Simulation summary

1. B2 HfOs, (110) slab: PET-MAD, on structures that it relaxed and DFT didn't (remark: on (110), nearest to Os) barrier to splitting adsorbed N2 by a learned potential, which relaxed the structures 0.53 eV, transition-state energy for splitting N2 by a learned potential, which relaxed the structures -0.77 eV, energy of N2's fragments side by side by a learned potential, which relaxed the structures -1.41 eV
2. PbCuOBr [No. 11]: rev-vdW-DF2 formation energy -0.73 eV/atom
3. TiTe3 [P21/m]: r²SCAN+rVV10 volume 27.4 Å³/atom
4. InP with Mg impurities at 10^18 cm⁻³, grown at 700 °C under conditions corresponding to 0.7 on a scale from anion-poor (0) to anion-rich (1): our DFT code (r²SCAN) log10 of the holes per cm³ 17.92, log10 of the compensating charge per cm³ 13.46, supersaturation -0.386 eV
5. Cu2ICl [No. 129]: r²SCAN+D4 formation energy -0.33 eV/atom
6. Ba2MoO5 [No. 62]: r2SCAN meta-GGA density 6.12 g/cm³, energy above competing phases -31 meV/atom, cohesive energy 5.81 eV/atom
7. HfO2: monoclinic HfO2 with 2 O added, in charge state −2, structure 3bbe27: our DFT code (PBEsol) energy from the start -0.27 eV
8. calcite lutetium borate: r2SCAN meta-GGA formation energy -3.32 eV/atom
9. Si: silicon with 1 C added and 3 Si removed, in charge state −2, structure eca23d: our DFT code (PBEsol) energy from the start -0.38 eV
10. K2CdThO4 [No. 10]: r2SCAN meta-GGA density 6.00 g/cm³, energy above competing phases 42 meV/atom, cohesive energy 4.89 eV/atom
11. S center in Al46B2N48 at +1% lattice strain: VASP (PBEsol, Makov-Payne) (+/−) depth 0.162 eV, correlation energy U 0.164 eV, optical ionisation energy 1.07 eV
12. LaLuSe3 [No. 63]: r²SCAN+rVV10 density 6.94 g/cm³, energy above competing phases -10 meV/atom, cohesive energy 5.63 eV/atom
13. threefold F beside Ge and La in ZrO2 at Δμ(O) = −3.1 eV: HSE06 hybrid DFT (remark: Fermi level 2 eV below the conduction edge) formation energy 1.24 eV
14. CsCl-type nickel beryllide: r2SCAN meta-GGA volume 8.7 Å³/atom
15. Cs7Li2Si2O8 [P-1], (100) surface: DFT (PBE) work function 1.80 eV
16. Li2PdH6 [No. 225]: r²SCAN+rVV10 net magnetic moment 0.00 μB/atom